Calculated properties

According to r²SCAN, RbLiMnO2 in Amm2 has a total magnetic moment per atom of 0.00 Bohr magnetons per atom.

According to the Hubbard-I limit (on PBEsol, with multiplets scaled as the lanthanides' are), C3 U2 W2 in C2/m has a valence of the f ion in the Hubbard-I limit of 4.

At the r2SCAN+rVV10 level, bismuth zinc titanate in P1 shows a total magnetic moment per atom of 0.00 Bohr magnetons per atom.

At the r²SCAN level, Co1 Fe2 Se4 in I-4 shows a total magnetic moment per atom of 0.43 Bohr magnetons per atom.